DFT results

## amorphous Ta2O5 with 4.7 OH/nm², reaction O-H* + Hf(NO3)4 → O-Hf(NO3)3* + HNO3, 1.27 nm² cell
r2SCAN+rVV10 results
remark: not checked against measurements; one patch of a glass that a learned potential made; the slab has a lower form
ΔE_rxn (separated reactants → adsorbed products): -1.20 eV
reaction energy including product desorption, relative to the separated reactants: -0.81 eV
product desorption energy: 0.39 eV